We ran G0W0@ωB97X-D3(BJ)//ωB97X-D3(BJ) on gaseous Ir(PF3)4 (name: tetrakis(trifluorophosphine)iridium) (remark: not checked against measurements) and found that its binding energy of occupied level 19 (counted from the highest, with levels of like energy grouped) is 19.7 eV, its binding energy of occupied level 20 (counted from the highest, with levels of like energy grouped) is 22.8 eV, its binding energy of occupied level 21 (counted from the highest, with levels of like energy grouped) is 23.0 eV, its binding energy of occupied level 22 (counted from the highest, with levels of like energy grouped) is 38.5 eV and its binding energy of occupied level 23 (counted from the highest, with levels of like energy grouped) is 40.1 eV.

When Nb on Ge's site in rutile GeO2 (space group P42/mnm) (net spin 0 μB at charge +1 and 1 μB at charge 0) is calculated with DD-r2SCAN + one-dimensional multiphonon theory with HSE06 coupling (remark: other routes probably dominate; such values missed their lab check badly, and real capture can be far faster), the direct multiphonon capture cross-section at 300 K (electron capture at charge +1) is 1.3e-16 cm².

We ran a mean-field microkinetic model on r2SCAN+rVV10//rev-vdW-DF2 (worse than guessing on published processes) on thermal ALD of Rh on Rh(100) using CpRh(butadiene) followed by H<sub>2</sub> (doses: 10 Pa for 2 s then 100 Pa for 10 s, with 5 s purges) (remark: this model missed its lab check; the precursor already loosens a ligand as it lands; the model has no sink for the precursor's carbon, so any that stays limits growth; the window has gaps) and found that its lowest temperature of the ALD window (scanned from 50 to 400 °C) is 75 °C.

When an In atom (with a share of the trapped electrons; neighbours O at 2.08, 2.16, 2.16 and 2.51 Å; nearest metal Ga at 2.71 Å; 1.9 Å from the defect) at an O vacancy (charge 0; the missing O was bonded to 2 In and 2 Ga; nearest metals In at 1.9 Å, Ga at 1.9 Å, Ga at 2.4 Å, In at 2.4 Å and In at 3.6 Å) in amorphous multicomponent oxide with In, Ga and Zn cations in a mole ratio of 2:3:1 is calculated with DFT (r2SCAN) (remark: not checked against measurements; a learned potential made the glass; with the core hole its sign may differ), the initial-state In 1s binding-energy shift (relative to its element's mean in the defect-free film) is 0.03 eV and the initial-state In 1s binding-energy shift (relative to the same atom without the defect) is -0.08 eV.

When N atom adsorbed on Mo(110) at a CH<sub>2</sub>CHCH<sub>2</sub> precoverage of 2.7 nm⁻² (slab cell with a surface area of 1.12 nm²) is calculated with optB88-vdW//rev-vdW-DF2 (remark: the same calculation in rev-vdW-DF2 missed its lab check on clean surfaces), the formation energy (against NH3(g) and H2(g)) is -1.05 eV and the change in adsorption energy from the clean surface (positive if weaker) is -0.04 eV.

We ran DD-PBE0 on HSE06 geometries on a defect pair of a Si atom occupying an Al lattice site and an O self-interstitial (Si<sub>Al</sub>–O<sub>i</sub>) in alpha-Al<sub>2</sub>O<sub>3</sub> (charge 0, spin 1/2, about C1 symmetry, nucleus: Al with 6 O at 1.83 to 2.06 Å, 2.31 Å from the atom with the most spin) (remark: this charge is never the stable one) and found that its quadrupole coupling eQVzz/h of ²⁷Al is 4.63 MHz and its net spin on the atom (in its Voronoi cell) is -0.009 electrons.

We ran ωB97M(2) with measured sublimation enthalpies on the overall deposition reaction PtF<sub>6</sub>(g) + 3/2 Si<sub>2</sub>H<sub>6</sub>(g) → Pt(s) + 3 SiF<sub>2</sub>(g) + 9/2 H<sub>2</sub>(g) (remark: the same calculation in ωB97M-V missed its lab check) and found that its reaction enthalpy at 298 K is -14.39 eV.

We ran ωB97M-V/SMD//B3LYP-D4 on the first intermediate in the aqueous cleavage of the Ti-N bond of Ti(OOH)(OH)2-NHTi(OH)3 (a cluster model of titanium nitride in peroxide) by H2O2 (keeping its O-O bond) (3 further explicit waters, etchant at 1 mol/L, a path on which the metal first binds the new group; at this point: with the bond whole and a new group other than water on the metal) and found that its Ti-N Wiberg bond order (bond to the leaving group) is 0.50, its intrinsic atomic orbital charge on the central Ti is 1.45 e and its intrinsic atomic orbital charge on the leaving N is -0.94 e.

When the reaction CH3* → CH2* + H* on Mo/Si-terminated tetragonal MoSi2(110) is calculated with r2SCAN+rVV10//rev-vdW-DF2 (remark: the same calculation in rev-vdW-DF2 missed its lab check), the activation barrier from the adsorbed reactant is 0.56 eV.

We ran DFT (r2SCAN) on a defect pair of a Ta atom occupying a Zr lattice site and a H interstitial defect (Ta<sub>Zr</sub>–H<sub>i</sub>) in m-ZrO<sub>2</sub> (charge -1, C1 symmetry, local vibrational mode: the 3rd highest of 3) and found that its isotope shift of the harmonic wavenumber (¹⁸O in place of ¹⁶O at a nearby O) is -4.6 cm-1.

When the etch step (*C)2Si(OH)2 + H2O(g) → (*C)Si(OH)3 + *CH (H2O breaking the Si-C back bond; once the site has reacted with 1 H2O) on H-terminated 4H-SiC(0001) (one H per surface Si atom) (A<sub>cell</sub> = 0.98 nm²) is calculated with r2SCAN+rVV10 (remark: on the hexagonally stacked one of this polytype's two terraces), the zero-point correction to the activation barrier (from the adsorbed state) is -0.01 eV, the zero-point correction to the transition-state energy (relative to the separated reactants) is 0.07 eV, the zero-point correction to the adsorption energy before reaction is 0.08 eV and the zero-point correction to the reaction energy (from the separated reactants to the product) is 0.09 eV.

We ran binary-encounter-Bethe (BEB) theory on G0W0 levels//ωB97X-D3(BJ) on gaseous Ga(CH2tBu)Cl2 (name: dichloro(neopentyl)gallium) (remark: not checked against measurements) and found that its electron energy at the peak of the ionization cross section is 72 eV.